First-principles data

Calculations on Zn3InAlO6 (R3m) with AMSET without the carriers' screening of phonons (r²SCAN's bands fitted to HSE06's, with spin-orbit coupling) yield a mobility of electrons at 900 K by AMSET of 15 cm²/(V s), a peak power factor with electrons at 900 K by AMSET of 2.1 μW/(cm K²), a Seebeck coefficient with 10¹⁹ electrons per cm³ at 900 K by AMSET of -268 μV/K, a peak figure of merit with electrons at 900 K for an assumed lattice of 0.17, a mobility of electrons at 900 K by AMSET along the second-best axis of 17 cm²/(V s) and a rate at which polar phonons scatter electrons in the pure crystal at 900 K of 328.2 per ps.

Calculations on rhombohedral KPt2Se3 (No. 166) with AMSET without the carriers' screening of phonons (r²SCAN's bands fitted to HSE06's, with spin-orbit coupling) yield a mobility of electrons at 900 K by AMSET of 31 cm²/(V s), a peak power factor with electrons at 900 K by AMSET of 19.3 μW/(cm K²), a Seebeck coefficient with 10¹⁹ electrons per cm³ at 900 K by AMSET of -417 μV/K, a peak figure of merit with electrons at 900 K for an assumed lattice of 1.10, a mobility of electrons at 900 K by AMSET along the second-best axis of 36 cm²/(V s) and a rate at which polar phonons scatter electrons in the pure crystal at 900 K of 118.7 per ps.

Calculations on galena (PbS) (Fm-3m) with AMSET without the carriers' screening of phonons (r²SCAN's bands fitted to HSE06's, with spin-orbit coupling) yield a mobility of electrons at 900 K by AMSET of 53 cm²/(V s), a peak power factor with electrons at 900 K by AMSET of 12.1 μW/(cm K²), a Seebeck coefficient with 10¹⁹ electrons per cm³ at 900 K by AMSET of -247 μV/K, a peak figure of merit with electrons at 900 K for an assumed lattice of 0.62, a mobility of electrons at 900 K by AMSET along the second-best axis of 53 cm²/(V s) and a rate at which polar phonons scatter electrons in the pure crystal at 900 K of 181.2 per ps.

With AMSET without the carriers' screening of phonons (r²SCAN's bands fitted to HSE06's, with spin-orbit coupling), we obtain for scheelite CaWO4 a mobility of electrons at 900 K by AMSET of 0.0 cm²/(V s), a peak power factor with electrons at 900 K by AMSET of 1.2 μW/(cm K²), a Seebeck coefficient with 10¹⁹ electrons per cm³ at 900 K by AMSET of -582 μV/K, a peak figure of merit with electrons at 900 K for an assumed lattice of 0.11, a mobility of electrons at 900 K by AMSET along the second-best axis of 0.0 cm²/(V s) and a rate at which polar phonons scatter electrons in the pure crystal at 900 K of 1091.9 per ps.

Calculations on LaGaTe2 (R-3m) (temperature: 900, bands: hse06, carriers: electrons, doping: 19) with AMSET without the carriers' screening of phonons (r²SCAN's bands fitted to HSE06's, with spin-orbit coupling) yield a mobility of electrons at 900 K by AMSET of 9 cm²/(V s), a mobility of electrons at 900 K by AMSET along the second-best axis of 11 cm²/(V s), a share of polar phonons in the pure crystal's scattering of electrons at 900 K of 96 %, a rate at which polar phonons scatter electrons in the pure crystal at 900 K of 375.4 per ps, a mobility with 10¹⁹ electrons per cm³ at 900 K by AMSET of 8 cm²/(V s) and a conductivity with 10¹⁹ electrons per cm³ at 900 K by AMSET of 14 S/cm.

With AMSET without the carriers' screening of phonons (r²SCAN's bands fitted to HSE06's, with spin-orbit coupling), we obtain for trigonal BaMg2P2 (No. 164) a mobility of electrons at 900 K by AMSET of 13 cm²/(V s), a peak power factor with electrons at 900 K by AMSET of 19.6 μW/(cm K²), a Seebeck coefficient with 10¹⁹ electrons per cm³ at 900 K by AMSET of -462 μV/K, a peak figure of merit with electrons at 900 K for an assumed lattice of 0.96, a mobility of electrons at 900 K by AMSET along the second-best axis of 19 cm²/(V s) and a rate at which polar phonons scatter electrons in the pure crystal at 900 K of 274.0 per ps.

Calculations on orthorhombic HgZn3Se4 (No. 31) with AMSET without the carriers' screening of phonons (r²SCAN's bands fitted to HSE06's, with spin-orbit coupling) yield a mobility of electrons at 900 K by AMSET of 90 cm²/(V s), a peak power factor with electrons at 900 K by AMSET of 4.4 μW/(cm K²), a Seebeck coefficient with 10¹⁹ electrons per cm³ at 900 K by AMSET of -185 μV/K, a peak figure of merit with electrons at 900 K for an assumed lattice of 0.31, a mobility of electrons at 900 K by AMSET along the second-best axis of 88 cm²/(V s) and a rate at which polar phonons scatter electrons in the pure crystal at 900 K of 129.3 per ps.

Calculations on Ruddlesden-Popper Ba2PbO4 with AMSET without the carriers' screening of phonons (r²SCAN's bands fitted to HSE06's, with spin-orbit coupling) yield a mobility of electrons at 900 K by AMSET of 6 cm²/(V s), a peak power factor with electrons at 900 K by AMSET of 2.0 μW/(cm K²), a Seebeck coefficient with 10¹⁹ electrons per cm³ at 900 K by AMSET of -326 μV/K, a peak figure of merit with electrons at 900 K for an assumed lattice of 0.15, a mobility of electrons at 900 K by AMSET along the second-best axis of 6 cm²/(V s) and a rate at which polar phonons scatter electrons in the pure crystal at 900 K of 597.2 per ps.

Calculations on TlYTe2 (R-3m) with AMSET without the carriers' screening of phonons (r²SCAN's bands fitted to HSE06's, with spin-orbit coupling) yield a mobility of electrons at 900 K by AMSET of 6 cm²/(V s), a peak power factor with electrons at 900 K by AMSET of 16.8 μW/(cm K²), a Seebeck coefficient with 10¹⁹ electrons per cm³ at 900 K by AMSET of -524 μV/K, a peak figure of merit with electrons at 900 K for an assumed lattice of 1.01, a mobility of electrons at 900 K by AMSET along the second-best axis of 9 cm²/(V s) and a rate at which polar phonons scatter electrons in the pure crystal at 900 K of 426.3 per ps.

Calculations on Lu2UO6 (Immm) with AMSET without the carriers' screening of phonons (r²SCAN's bands fitted to HSE06's, with spin-orbit coupling) yield a mobility of electrons at 900 K by AMSET of 1 cm²/(V s), a peak power factor with electrons at 900 K by AMSET of 2.6 μW/(cm K²), a Seebeck coefficient with 10¹⁹ electrons per cm³ at 900 K by AMSET of -593 μV/K, a peak figure of merit with electrons at 900 K for an assumed lattice of 0.22, a mobility of electrons at 900 K by AMSET along the second-best axis of 0.0 cm²/(V s) and a rate at which polar phonons scatter electrons in the pure crystal at 900 K of 728.1 per ps.

Calculations on hexagonal In4Se3S (No. 186) with AMSET without the carriers' screening of phonons (r²SCAN's bands fitted to HSE06's, with spin-orbit coupling) yield a mobility of electrons at 900 K by AMSET of 77 cm²/(V s), a peak power factor with electrons at 900 K by AMSET of 4.4 μW/(cm K²), a Seebeck coefficient with 10¹⁹ electrons per cm³ at 900 K by AMSET of -213 μV/K, a peak figure of merit with electrons at 900 K for an assumed lattice of 0.33, a mobility of electrons at 900 K by AMSET along the second-best axis of 77 cm²/(V s) and a rate at which polar phonons scatter electrons in the pure crystal at 900 K of 104.7 per ps.

With AMSET without the carriers' screening of phonons (r²SCAN's bands fitted to HSE06's, with spin-orbit coupling), we obtain for alpha-Mg2V2O7 (P21/c) a mobility of electrons at 900 K by AMSET of 0.0 cm²/(V s), a peak power factor with electrons at 900 K by AMSET of 0.2 μW/(cm K²), a Seebeck coefficient with 10¹⁹ electrons per cm³ at 900 K by AMSET of -693 μV/K, a peak figure of merit with electrons at 900 K for an assumed lattice of 0.02, a mobility of electrons at 900 K by AMSET along the second-best axis of 0.0 cm²/(V s) and a rate at which polar phonons scatter electrons in the pure crystal at 900 K of 677.8 per ps.

Calculations on CsZn4P3 (P4/mmm) with AMSET without the carriers' screening of phonons (r²SCAN's bands fitted to HSE06's, with spin-orbit coupling) yield a mobility of electrons at 900 K by AMSET of 23 cm²/(V s), a peak power factor with electrons at 900 K by AMSET of 5.6 μW/(cm K²), a Seebeck coefficient with 10¹⁹ electrons per cm³ at 900 K by AMSET of -316 μV/K, a peak figure of merit with electrons at 900 K for an assumed lattice of 0.41, a mobility of electrons at 900 K by AMSET along the second-best axis of 34 cm²/(V s) and a rate at which polar phonons scatter electrons in the pure crystal at 900 K of 245.0 per ps.

Calculations on wurtz-kesterite Li2ZnSnS4 with AMSET without the carriers' screening of phonons (r²SCAN's bands fitted to HSE06's, with spin-orbit coupling) yield a mobility of electrons at 900 K by AMSET of 7 cm²/(V s), a peak power factor with electrons at 900 K by AMSET of 3.2 μW/(cm K²), a Seebeck coefficient with 10¹⁹ electrons per cm³ at 900 K by AMSET of -384 μV/K, a peak figure of merit with electrons at 900 K for an assumed lattice of 0.24, a mobility of electrons at 900 K by AMSET along the second-best axis of 7 cm²/(V s) and a rate at which polar phonons scatter electrons in the pure crystal at 900 K of 324.4 per ps.

Calculations on orthorhombic CsZnAuSe2 (No. 67) with AMSET without the carriers' screening of phonons (r²SCAN's bands fitted to HSE06's, with spin-orbit coupling) yield a mobility of electrons at 900 K by AMSET of 8 cm²/(V s), a peak power factor with electrons at 900 K by AMSET of 11.0 μW/(cm K²), a Seebeck coefficient with 10¹⁹ electrons per cm³ at 900 K by AMSET of -455 μV/K, a peak figure of merit with electrons at 900 K for an assumed lattice of 0.63, a mobility of electrons at 900 K by AMSET along the second-best axis of 8 cm²/(V s) and a rate at which polar phonons scatter electrons in the pure crystal at 900 K of 461.8 per ps.

With AMSET without the carriers' screening of phonons (r²SCAN's bands fitted to HSE06's, with spin-orbit coupling), we obtain for orthorhombic MgZn2Se3 (No. 44) a mobility of electrons at 900 K by AMSET of 62 cm²/(V s), a peak power factor with electrons at 900 K by AMSET of 4.6 μW/(cm K²), a Seebeck coefficient with 10¹⁹ electrons per cm³ at 900 K by AMSET of -218 μV/K, a peak figure of merit with electrons at 900 K for an assumed lattice of 0.32, a mobility of electrons at 900 K by AMSET along the second-best axis of 61 cm²/(V s) and a rate at which polar phonons scatter electrons in the pure crystal at 900 K of 146.0 per ps.

With AMSET without the carriers' screening of phonons (r²SCAN's bands fitted to HSE06's, with spin-orbit coupling), we obtain for tetragonal MgHgTe2 (No. 122) (temperature: 900, bands: hse06, carriers: electrons, doping: 19) a mobility of electrons at 900 K by AMSET of 63 cm²/(V s), a mobility of electrons at 900 K by AMSET along the second-best axis of 63 cm²/(V s), a share of polar phonons in the pure crystal's scattering of electrons at 900 K of 96 %, a rate at which polar phonons scatter electrons in the pure crystal at 900 K of 167.7 per ps, a mobility with 10¹⁹ electrons per cm³ at 900 K by AMSET of 54 cm²/(V s) and a conductivity with 10¹⁹ electrons per cm³ at 900 K by AMSET of 86 S/cm.

Calculations on monoclinic CsAgCl4 (No. 15) with AMSET without the carriers' screening of phonons (r²SCAN's bands fitted to HSE06's, with spin-orbit coupling) yield a mobility of electrons at 900 K by AMSET of 0.0 cm²/(V s), a peak power factor with electrons at 900 K by AMSET of 0.7 μW/(cm K²), a Seebeck coefficient with 10¹⁹ electrons per cm³ at 900 K by AMSET of -568 μV/K, a peak figure of merit with electrons at 900 K for an assumed lattice of 0.06, a mobility of electrons at 900 K by AMSET along the second-best axis of 0.0 cm²/(V s) and a rate at which polar phonons scatter electrons in the pure crystal at 900 K of 1321.0 per ps.

Calculations on MgZnS2 (P-4m2) with AMSET without the carriers' screening of phonons (r²SCAN's bands fitted to HSE06's, with spin-orbit coupling) yield a mobility of electrons at 900 K by AMSET of 32 cm²/(V s), a peak power factor with electrons at 900 K by AMSET of 3.9 μW/(cm K²), a Seebeck coefficient with 10¹⁹ electrons per cm³ at 900 K by AMSET of -256 μV/K, a peak figure of merit with electrons at 900 K for an assumed lattice of 0.27, a mobility of electrons at 900 K by AMSET along the second-best axis of 32 cm²/(V s) and a rate at which polar phonons scatter electrons in the pure crystal at 900 K of 198.8 per ps.

With AMSET without the carriers' screening of phonons (r²SCAN's bands fitted to HSE06's, with spin-orbit coupling), we obtain for Cu2Al2TeS3 (C2) a mobility of electrons at 900 K by AMSET of 55 cm²/(V s), a peak power factor with electrons at 900 K by AMSET of 11.2 μW/(cm K²), a Seebeck coefficient with 10¹⁹ electrons per cm³ at 900 K by AMSET of -298 μV/K, a peak figure of merit with electrons at 900 K for an assumed lattice of 0.58, a mobility of electrons at 900 K by AMSET along the second-best axis of 56 cm²/(V s) and a rate at which polar phonons scatter electrons in the pure crystal at 900 K of 91.5 per ps.

Calculations on rhombohedral ZnPdF6 (No. 148) with AMSET without the carriers' screening of phonons (r²SCAN's bands fitted to HSE06's, with spin-orbit coupling) yield a mobility of electrons at 900 K by AMSET of 0.0 cm²/(V s), a peak power factor with electrons at 900 K by AMSET of 2.1 μW/(cm K²), a Seebeck coefficient with 10¹⁹ electrons per cm³ at 900 K by AMSET of -651 μV/K, a peak figure of merit with electrons at 900 K for an assumed lattice of 0.19, a mobility of electrons at 900 K by AMSET along the second-best axis of 0.0 cm²/(V s) and a rate at which polar phonons scatter electrons in the pure crystal at 900 K of 1280.3 per ps.

With AMSET without the carriers' screening of phonons (r²SCAN's bands fitted to HSE06's, with spin-orbit coupling), we obtain for rhombohedral CaBiO3 (No. 146) a mobility of electrons at 900 K by AMSET of 0.0 cm²/(V s), a peak power factor with electrons at 900 K by AMSET of 0.4 μW/(cm K²), a Seebeck coefficient with 10¹⁹ electrons per cm³ at 900 K by AMSET of -561 μV/K, a peak figure of merit with electrons at 900 K for an assumed lattice of 0.04, a mobility of electrons at 900 K by AMSET along the second-best axis of 0.0 cm²/(V s) and a rate at which polar phonons scatter electrons in the pure crystal at 900 K of 1704.1 per ps.

Calculations on MgCdO2 (Pna21) (temperature: 900, bands: hse06, carriers: electrons, doping: 19) with AMSET without the carriers' screening of phonons (r²SCAN's bands fitted to HSE06's, with spin-orbit coupling) yield a mobility of electrons at 900 K by AMSET of 15 cm²/(V s), a mobility of electrons at 900 K by AMSET along the second-best axis of 15 cm²/(V s), a share of polar phonons in the pure crystal's scattering of electrons at 900 K of 90 %, a rate at which polar phonons scatter electrons in the pure crystal at 900 K of 303.6 per ps, a mobility with 10¹⁹ electrons per cm³ at 900 K by AMSET of 14 cm²/(V s) and a conductivity with 10¹⁹ electrons per cm³ at 900 K by AMSET of 22 S/cm.